First-principles data

r²SCAN+rVV10 run on Tl4SnS4 (P21/c) finished: rate of change of the band gap with pressure = -102 meV/GPa, calculated bandgap volume deformation potential αV = 2.58 eV, calculated dE_g^dir/d ln V = 2.75 eV, hydrostatic bulk modulus = 25.2 GPa
DFT (r2SCAN) run on Cu3ScS3 (R-3) finished: rate of change of the band gap with pressure = -5.3 meV/GPa, calculated bandgap volume deformation potential αV = 0.47 eV, calculated dE_g^dir/d ln V = -0.12 eV, hydrostatic bulk modulus = 89.3 GPa
DFT (r2SCAN) run on InGaO3 (R-3) finished: rate of change of the band gap with pressure = 41.2 meV/GPa, calculated bandgap volume deformation potential αV = -8.26 eV, calculated dE_g^dir/d ln V = -8.14 eV, hydrostatic bulk modulus = 200 GPa
DFT (r2SCAN) run on Sr5Mo2N7 (P-1) finished: rate of change of the band gap with pressure = 8.6 meV/GPa, calculated bandgap volume deformation potential αV = -0.58 eV, calculated dE_g^dir/d ln V = -0.58 eV, hydrostatic bulk modulus = 67.8 GPa
DFT (r2SCAN) run on Cu2ZrTeS2 (C2/m) finished: rate of change of the band gap with pressure = -71.0 meV/GPa, calculated bandgap volume deformation potential αV = 2.71 eV, calculated dE_g^dir/d ln V = 1.71 eV, hydrostatic bulk modulus = 38.1 GPa
DFT (r2SCAN) run on Sc2(SO4)3 (R-3c) finished: rate of change of the band gap with pressure = 45.3 meV/GPa, calculated bandgap volume deformation potential αV = -2.02 eV, calculated dE_g^dir/d ln V = -2.31 eV, hydrostatic bulk modulus = 44.7 GPa
r²SCAN+rVV10 run on Ba2SrSnSe4 (P2/m) finished: rate of change of the band gap with pressure = -102 meV/GPa, calculated bandgap volume deformation potential αV = 4.58 eV, calculated dE_g^dir/d ln V = 0.52 eV, hydrostatic bulk modulus = 45.1 GPa
DFT (r2SCAN) run on SrAg2SiF8 (P2/m) finished: rate of change of the band gap with pressure = 11.4 meV/GPa, calculated bandgap volume deformation potential αV = -0.49 eV, calculated dE_g^dir/d ln V = -0.49 eV, hydrostatic bulk modulus = 43.3 GPa
r²SCAN+U run on Co2Ti3P6TeO24 (R3) finished: rate of change of the band gap with pressure = -6.8 meV/GPa, calculated bandgap volume deformation potential αV = 0.66 eV, calculated dE_g^dir/d ln V = 0.72 eV, normalized volume derivative of the magnetic moment, (V/M)(dM/dV) = 0.08, hydrostatic bulk modulus = 97.0 GPa
DFT (r2SCAN) run on LiIO4 (P21/c) finished: rate of change of the band gap with pressure = -5.1 meV/GPa, calculated bandgap volume deformation potential αV = 0.15 eV, calculated dE_g^dir/d ln V = -0.02 eV, hydrostatic bulk modulus = 28.7 GPa
r²SCAN+rVV10 run on C6H12N6O10Zn (P-1) finished: rate of change of the band gap with pressure = -9.1 meV/GPa, calculated bandgap volume deformation potential αV = 0.18 eV, calculated dE_g^dir/d ln V = 0.22 eV, hydrostatic bulk modulus = 19.9 GPa
r²SCAN+rVV10 run on C16H12AgClN2O4S (P-1) finished: rate of change of the band gap with pressure = -53.4 meV/GPa, calculated bandgap volume deformation potential αV = 0.70 eV, calculated dE_g^dir/d ln V = 0.67 eV, hydrostatic bulk modulus = 13.0 GPa
r²SCAN+U run on Zn2CoWO6 (R3) finished: rate of change of the band gap with pressure = -24.8 meV/GPa, calculated bandgap volume deformation potential αV = 4.02 eV, calculated dE_g^dir/d ln V = 3.89 eV, normalized volume derivative of the magnetic moment, (V/M)(dM/dV) = 0.06, hydrostatic bulk modulus = 162 GPa
DFT (r2SCAN) run on Cs2RbBiF6 (Fm-3m) finished: rate of change of the band gap with pressure = -1.2 meV/GPa, calculated bandgap volume deformation potential αV = 0.04 eV, calculated dE_g^dir/d ln V = -0.75 eV, hydrostatic bulk modulus = 30.5 GPa
DFT (r2SCAN) run on Sr3(BO3)2 (C2/m) finished: rate of change of the band gap with pressure = 27.1 meV/GPa, calculated bandgap volume deformation potential αV = -2.35 eV, calculated dE_g^dir/d ln V = -2.35 eV, hydrostatic bulk modulus = 86.7 GPa
DFT (r2SCAN) run on Sr2NiN2 (I4/mmm) finished: rate of change of the band gap with pressure = -1.9 meV/GPa, calculated bandgap volume deformation potential αV = 0.15 eV, calculated dE_g^dir/d ln V = 0.16 eV, normalized volume derivative of the magnetic moment, (V/M)(dM/dV) = 0.17, hydrostatic bulk modulus = 76.5 GPa
DFT (r2SCAN) run on GaSnF5 (C2/c) finished: rate of change of the band gap with pressure = 110 meV/GPa, calculated bandgap volume deformation potential αV = -2.98 eV, calculated dE_g^dir/d ln V = -2.93 eV, hydrostatic bulk modulus = 27.2 GPa
DFT (r2SCAN) run on CdGeN2 (Pna21) finished: rate of change of the band gap with pressure = 36.8 meV/GPa, calculated bandgap volume deformation potential αV = -5.97 eV, calculated dE_g^dir/d ln V = -5.05 eV, hydrostatic bulk modulus = 162 GPa
DFT (r2SCAN) run on MgF2 (Imma) finished: rate of change of the band gap with pressure = 32.3 meV/GPa, calculated bandgap volume deformation potential αV = -1.63 eV, calculated dE_g^dir/d ln V = -1.94 eV, hydrostatic bulk modulus = 50.6 GPa [expt.: MgF2 (P42/mnm): bulk modulus 101.9 GPa (adiabatic)]
DFT (r2SCAN) run on BaPr2FeS5 (I4/mcm) (remark: 4f levels left out; 4f moments left out) finished: rate of change of the band gap with pressure = 3.6 meV/GPa, calculated bandgap volume deformation potential αV = -0.24 eV, calculated dE_g^dir/d ln V = -0.26 eV, normalized volume derivative of the magnetic moment, (V/M)(dM/dV) = 0.01, hydrostatic bulk modulus = 65.3 GPa
r²SCAN+rVV10 run on Sr2CdAsP (Cmc21) finished: rate of change of the band gap with pressure = 64.1 meV/GPa, calculated bandgap volume deformation potential αV = -3.03 eV, calculated dE_g^dir/d ln V = -3.03 eV, hydrostatic bulk modulus = 47.2 GPa
r²SCAN+rVV10 run on K3AsSe4 (Pnma) finished: rate of change of the band gap with pressure = -1.5 meV/GPa, calculated bandgap volume deformation potential αV = 0.03 eV, calculated dE_g^dir/d ln V = 0.03 eV, hydrostatic bulk modulus = 17.6 GPa
r²SCAN+rVV10 run on Sr2MnAs2 (Ibam) finished: rate of change of the band gap with pressure = -33.4 meV/GPa, calculated bandgap volume deformation potential αV = 1.66 eV, calculated dE_g^dir/d ln V = 1.44 eV, normalized volume derivative of the magnetic moment, (V/M)(dM/dV) = 0.24, hydrostatic bulk modulus = 49.8 GPa
r²SCAN+rVV10 run on BaY2Te4 (Pnma) finished: rate of change of the band gap with pressure = -70.7 meV/GPa, calculated bandgap volume deformation potential αV = 3.11 eV, calculated dE_g^dir/d ln V = 3.11 eV, hydrostatic bulk modulus = 44.0 GPa
r²SCAN+rVV10 run on C6H18Cl2N2O2 (P-1) finished: rate of change of the band gap with pressure = 219 meV/GPa, calculated bandgap volume deformation potential αV = -3.66 eV, calculated dE_g^dir/d ln V = -3.67 eV, hydrostatic bulk modulus = 16.7 GPa
DFT (r2SCAN) run on SrCuN (Pnma) finished: rate of change of the band gap with pressure = -15.1 meV/GPa, calculated bandgap volume deformation potential αV = 1.12 eV, calculated dE_g^dir/d ln V = 1.12 eV, hydrostatic bulk modulus = 73.8 GPa
DFT (r2SCAN) run on ZnGaF5 (Immm) finished: rate of change of the band gap with pressure = 27.9 meV/GPa, calculated bandgap volume deformation potential αV = -2.97 eV, calculated dE_g^dir/d ln V = -3.59 eV, hydrostatic bulk modulus = 106 GPa
r²SCAN+rVV10 run on AgSe2O5 (C2/c) finished: rate of change of the band gap with pressure = -10.8 meV/GPa, calculated bandgap volume deformation potential αV = 0.29 eV, calculated dE_g^dir/d ln V = 0.29 eV, normalized volume derivative of the magnetic moment, (V/M)(dM/dV) = -0.41, hydrostatic bulk modulus = 27.0 GPa
DFT (r2SCAN) run on SrNbVO6 (P3) finished: rate of change of the band gap with pressure = 4.2 meV/GPa, calculated bandgap volume deformation potential αV = -0.36 eV, calculated dE_g^dir/d ln V = -0.31 eV, hydrostatic bulk modulus = 86.9 GPa
r²SCAN+rVV10 run on Ba(O2)5 (P4/mcc) finished: rate of change of the band gap with pressure = 43.5 meV/GPa, calculated bandgap volume deformation potential αV = -1.44 eV, calculated dE_g^dir/d ln V = -1.44 eV, normalized volume derivative of the magnetic moment, (V/M)(dM/dV) = 0.46, hydrostatic bulk modulus = 33.1 GPa
r²SCAN+U run on CsSr2Cr2F11 (I4/mmm) finished: rate of change of the band gap with pressure = -4.8 meV/GPa, calculated bandgap volume deformation potential αV = 0.22 eV, calculated dE_g^dir/d ln V = -0.57 eV, normalized volume derivative of the magnetic moment, (V/M)(dM/dV) = 0.04, hydrostatic bulk modulus = 45.9 GPa
r²SCAN+rVV10 run on Ga2Te5 (I4/m) finished: rate of change of the band gap with pressure = -93.4 meV/GPa, calculated bandgap volume deformation potential αV = 2.16 eV, calculated dE_g^dir/d ln V = 2.78 eV, hydrostatic bulk modulus = 23.1 GPa